Computed values

antifluorite Rb2Se by G0W0@r²SCAN, before the exciton → calculated QP gap Eg (G₀W₀, no e–h interaction) 3.69 eV
K2NaAlH6 in Fm-3m by G0W0@r²SCAN, before the exciton → calculated QP gap Eg (G₀W₀, no e–h interaction) 5.19 eV
NaSi2BO6 in C2, No. 5 by G0W0@r²SCAN, before the exciton → calculated QP gap Eg (G₀W₀, no e–h interaction) 8.68 eV
apatite-type Pb5As3O12Cl by G0W0@r²SCAN, before the exciton → calculated QP gap Eg (G₀W₀, no e–h interaction) 4.95 eV
Li2Cl2O6 in Pmn2_1, No. 31 by G0W0@r²SCAN, before the exciton → calculated QP gap Eg (G₀W₀, no e–h interaction) 7.51 eV
Li3TaS4 in P-43m by G0W0@r²SCAN, before the exciton → calculated QP gap Eg (G₀W₀, no e–h interaction) 5.48 eV
NbTl3Te4 in I-43m, No. 217 by G0W0@r²SCAN, before the exciton → calculated QP gap Eg (G₀W₀, no e–h interaction) 2.07 eV
MgPH2Br in Pmm2, No. 25 by G0W0@r²SCAN, before the exciton → calculated QP gap Eg (G₀W₀, no e–h interaction) 5.53 eV
BaSrNCl in R-3m by G0W0@r²SCAN, before the exciton → calculated QP gap Eg (G₀W₀, no e–h interaction) 2.72 eV
Cs2Li2TiO4 in P-1 by G0W0@r²SCAN, before the exciton → calculated QP gap Eg (G₀W₀, no e–h interaction) 6.50 eV
CaBa2TeO6 in Fm-3m, No. 225 by G0W0@r²SCAN, before the exciton → calculated QP gap Eg (G₀W₀, no e–h interaction) 5.96 eV
AcLaCl6 in P-6, No. 174 by G0W0@r²SCAN, before the exciton → calculated QP gap Eg (G₀W₀, no e–h interaction) 7.83 eV
BeSiO3 in Cmce, No. 64 by G0W0@r²SCAN, before the exciton → calculated QP gap Eg (G₀W₀, no e–h interaction) 9.33 eV
LBO (LiB3O5) in Pna2_1, No. 33 by G0W0@r²SCAN, before the exciton → calculated QP gap Eg (G₀W₀, no e–h interaction) 10.01 eV
Mo2AlCsO8 in P-3m1, No. 164 by G0W0@r²SCAN, before the exciton → calculated QP gap Eg (G₀W₀, no e–h interaction) 6.85 eV
BaSe in Cmcm, No. 63 by G0W0@r²SCAN, before the exciton → calculated QP gap Eg (G₀W₀, no e–h interaction) 3.17 eV
Ca2PN3 in Cmce, No. 64 by G0W0@r²SCAN, before the exciton → calculated QP gap Eg (G₀W₀, no e–h interaction) 4.59 eV
antifluorite Na2Se by G0W0@r²SCAN, before the exciton → calculated QP gap Eg (G₀W₀, no e–h interaction) 4.22 eV
Rb4OBr2 in I4/mmm, No. 139 by G0W0@r²SCAN, before the exciton → calculated QP gap Eg (G₀W₀, no e–h interaction) 2.47 eV
SnCa2Cl6 in R-3, No. 148 by G0W0@r²SCAN, before the exciton → calculated QP gap Eg (G₀W₀, no e–h interaction) 5.93 eV
Rb2SiH6 in Fm-3m by G0W0@r²SCAN, before the exciton → calculated QP gap Eg (G₀W₀, no e–h interaction) 4.85 eV
Ba(NH2)2 in I4mm by G0W0@r²SCAN, before the exciton → calculated QP gap Eg (G₀W₀, no e–h interaction) 4.66 eV
cubic ZrBaO3 in Pm-3m, No. 221 by G0W0@r²SCAN, before the exciton → calculated QP gap Eg (G₀W₀, no e–h interaction) 5.16 eV
Sr2BN2I in P-6m2, No. 187 by G0W0@r²SCAN, before the exciton → calculated QP gap Eg (G₀W₀, no e–h interaction) 4.31 eV